First-principles data

Compound & Case & Method & Remark & Passivation reaction energy (negative if exothermic) exchanging atoms with rhombohedral Sb and Ge (Fermi level at mid-gap of Ge) [eV] \\
\hline
substitutional Sb at the Ge dangling-bond position (2 Ge + 1 O back bonds) near GeO$_2$/Ge(001) & 0.8 Å from interface 1 on the Ge side & r2SCAN meta-GGA & one site in one model; not checked against measurements & -0.40 \\